formula  case  theory  shortest bond from adsorbate Br to surface Cu [Å]
Br2 adsorbed on bare Cu(111)  coverage 1.14 per nm², reacted: split into 2 × Br (on Cu), 1 Br-Br bond opened  vdW-DF2  2.62